Calculated properties

formula; symmetry; system; method; remark; result
Nb; Im-3m, No. 229; vacancy-mediated bismuth diffusion, on Nb's site, paired with a vacancy of Nb; RPBE on r2SCAN geometries; not checked against measurements; "migration energy for three-dimensional diffusion 0.86 eV; maximum saddle-point energy of the dopant-moving jumps, with the lowest dopant–vacancy pair as zero 0.43 eV; vacancy–solute binding energy, positive for attraction 0.51 eV"
HfN; Fm-3m, No. 225; vacancy-mediated scandium diffusion, on Hf's site, paired with a vacancy of Hf, rich limits set by the pure elements or spontaneous vacancies, ignoring other compounds; PBEsol on r2SCAN geometries; "the same calculation in r2SCAN missed its lab check; diffusion in real samples may be far faster"; "Hf-rich activation energy for diffusion via equilibrium vacancies 6.72 eV; N-rich activation energy for diffusion via equilibrium vacancies 4.82 eV"
H2O2* on Ir(111) bearing 2.5 pre-adsorbed N,N′-dimethylacetamidinate (Me-amd) ligands per nm²; -; 1.61 nm² cell, Me-amd: N,N'-dimethylacetamidinate; rev-vdW-DF2; this method missed its lab check on clean surfaces; energy of adsorption (negative = exothermic) -0.87 eV
the transition state for diffusion of O into the Al/Ru-terminated RuAl(110) surface; -; the most weakly bound atom of an adsorbed layer of 5.3 O atoms/nm² (4 per cell), with the others left on the surface, between its most stable site up to 2.15 Å deep and that 2.15 to 4.3 Å deep; rev-vdW-DF2; -; "lower transverse-mode frequency of oxygen in the rigid-lattice approximation 416 cm^-1; O vib. freq. (fixed host, higher of 2 modes ⊥ to path) 594 cm^-1"